Computed values

r²SCAN+rVV10 gives WTeSe [Pm] a mass per unit volume of 9.09 g/cm^3, an energy relative to competing phases of 38 meV atom⁻¹ and an atomisation energy per atom of 4.83 eV per atom.
HSE06 gives La2CeAs3 [P-3m1] a ΔHf of -1.80 eV per atom.
DD-r²SCANH with spin-orbit coupling predicts that sulvanite Cu3NbTe4 [P-43m] has a theoretical Eg of 1.58 eV.
PBE gives SrIr2Be2 [I4/mmm] a theoretical Eg of 0.00 eV.
r²SCAN+D4 gives P3N5H4Br6 [Cm] a theoretical Eg of 2.76 eV.
r²SCAN+U gives CoHfF6 [P-1] a ΔHf of -3.43 eV per atom.
an independent-particle absorption spectrum (r²SCAN, shifted to HSE06's gap) predicts that lithium tungsten oxide [Fd-3m] (gap: HSE06, wavelength: 589, thickness: 500) has an Abbe number of 40.0.
r2SCAN gives LiAgMnTe2 [P-42m] a site magnetic moment (max.) of 4.27 μ_B, a saturation magnetic polarisation Js of 0.00 T and a FM stabilisation energy against the most favourable competing order of -107.1 meV per magnetic atom.